Calculated properties

Within N12-SX, W3Se2Te4 (P-6m2, #187) (+1% isotropic strain within the (0001) plane) is found to have a calculated band gap of 0.55 eV.